DFT results

1. orthorhombic Pb2SnSe3(010) surface (Cmmm), 9.1 Å slab: r²SCAN+rVV10 valence band maximum below the vacuum level 4.2 eV
2. monoclinic MgScNb2N4 (P2/m), neutral Sc vacancy, 32-atom supercell: r²SCAN-L density of states N(E) averaged over approximately E_F ± 0.4 eV 0.325 states/eV per atom